With r2SCAN, we obtain for a substitutional cadmium impurity at the tellurium site in paratellurite (TeO2) (remark: this charge state isn't settled) a net atomic charge of Cd from Bader analysis, defect charge state 0 of 1.41 e and a net atomic charge of Cd from Bader analysis, defect charge state -2 of 1.38 e.
With r2SCAN, we obtain for a substitutional cadmium impurity at the zirconium site in ordered Hf0.5Zr0.5O2 [P21, monoclinic] (alloy with ordered site occupancies) a net atomic charge of Cd from Bader analysis, defect charge state 0 of 1.35 e, a net atomic charge of Cd from Bader analysis, defect charge state -1 of 1.42 e and a net atomic charge of Cd from Bader analysis, defect charge state -2 of 1.37 e.
With r2SCAN, we obtain for a substitutional cadmium impurity at the aluminum site in Al7BN8 [Cm, monoclinic] (atomically ordered alloy, substitution at the 4b Wyckoff site, 4 neighbouring N atoms, average site–N distance 1.90 Å) (remark: this charge state isn't settled) a net atomic charge of Cd from Bader analysis, defect charge state +3 of 1.03 e, a net atomic charge of Cd from Bader analysis, defect charge state +2 of 1.02 e, a net atomic charge of Cd from Bader analysis, defect charge state 0 of 1.00 e and a net atomic charge of Cd from Bader analysis, defect charge state -1 of 0.94 e.